a Cu2MgSiSe4(100) slab (I-42m) (8.5 Å film) was studied in HSE06 (remark: doubtful: the cells may differ in a second way, such as a distortion that only some of them made, so their differences needn't come from the stated change), where its ionization potential equals 6.01 eV.

Within revPBE0, Mn substituting for In in delafossite CuInO2 (R-3m) (1 in 7) is found to have a net spin moment of the cell of 4 μB and a largest spin moment on one atom of 4.102 μB.